Computed values

F-43m CdTe(111)B on C2/c VS4(11-1) was studied in r2SCAN+rVV10, where its work of separation equals 0.257 J/m², its shortest distance across equals 2.59 Å and its interface dipole equals 0.575 eV.

Within r2SCAN+rVV10, B2 HoRh(100) grown on cubic CaO(100), lattice match 2 (remark: this method failed a lab check: work of separation) is found to have a work of separation of 1.59 J/m².

Within r2SCAN+rVV10, tetragonal MoO$_{2}$(100) grown on monoclinic ScTaO$_{4}$(11$\bar{1}$), lattice match 2 (remark: this method failed a lab check: work of separation) is found to have a work of separation of 0.972 J/m².

Within r2SCAN+rVV10, orthorhombic Zn$_{2}$SnO$_{4}$(010) [spinel (110)] grown on cubic ScNiSb(110) is found to have a work of separation of 2.73 J/m², a shortest distance across of 1.99 Å and an interface dipole of 0.0721 eV.

Within r2SCAN+rVV10, hexagonal Mg(0001) grown on α-Pa(110) is found to have a work of separation of 2.14 J/m², a shortest distance across of 3.36 Å and a contact potential of 0.210 eV.

Within r2SCAN+rVV10, trigonal HfTe$_{2}$(0001) grown on orthorhombic Ru$_{4}$Si$_{3}$(001) is found to have a work of separation of 0.830 J/m², a shortest distance across of 2.72 Å and a contact potential of 0.235 eV.

Within r2SCAN+rVV10, fcc Cu(100) grown on cubic BaS(100) (remark: this method failed a lab check: work of separation) is found to have a work of separation of 0.888 J/m².

Within r2SCAN+rVV10, trigonal Ni$_{2}$In$_{3}$(01$\bar{1}$1) grown on cubic FeCo(110) is found to have a work of separation of 2.77 J/m², a shortest distance across of 2.32 Å and a contact potential of -0.709 eV.

Within r2SCAN+rVV10, tetragonal Nb$_{3}$Si$_{2}$(100) grown on tetragonal AgInS$_{2}$(110) (remark: this method failed a lab check: work of separation) is found to have a work of separation of 2.57 J/m².

Within r2SCAN+rVV10, a Cu₂ZnGeS₄(001)/ferroelectric orthorhombic HfO₂(100) junction is found to have a work of separation of 0.923 J/m², a shortest distance across of 2.01 Å and an interface dipole of -0.0318 eV.

rhombohedral NaTmS$_{2}$(10$\bar{1}$4) grown on 1:2 ordered perovskite Ba$_{3}$MgNb$_{2}$O$_{9}$(01$\bar{1}$1) was studied in r2SCAN+rVV10, where its work of separation equals 1.55 J/m², its shortest distance across equals 2.39 Å and its interface dipole equals 0.540 eV.

Fm-3m CaF2(110) on Fdd2 Au2O3(010), fit 2 was studied in r2SCAN+rVV10, where its work of separation equals 1.40 J/m², its shortest distance across equals 2.04 Å and its interface dipole equals -1.32 eV.

SiC(110) (F$\bar{4}$3m) grown on cubic ScN(100) was studied in r2SCAN+rVV10, where its work of separation equals 1.24 J/m², its shortest distance across equals 1.92 Å and its interface dipole equals 1.72 eV.

Fm-3m PbSe(100) on Fm-3m SrSe(100) was studied in r2SCAN+rVV10, where its work of separation equals 0.862 J/m², its shortest distance across equals 3.08 Å and its interface dipole equals 0.955 eV.

Within r2SCAN+rVV10, F-43m GaN(110) on Pnma MoO3(100) is found to have a work of separation of 0.357 J/m², a shortest distance across of 2.01 Å and an interface dipole of -0.757 eV.

Heusler Co$_{2}$FeGa(111) grown on rhombohedral Ge$_{4}$As$_{2}$Te$_{7}$(0001) was studied in r2SCAN+rVV10 (remark: this method failed a lab check: work of separation), where its work of separation equals 2.23 J/m².